Ag$_{2}$Al$_{6}$As$_{3}$PTe$_{4}$ [Fmm2, orthorhombic] | HISS (remark: doubtful: it includes the strain energy of another functional's geometry) | mixing enthalpy with respect to P$\bar{4}$m2 AgAl$_{3}$As$_{2}$Te$_{2}$ and P$\bar{4}$m2 AgAl$_{3}$P$_{2}$Te$_{2}$: 0.901 meV per atom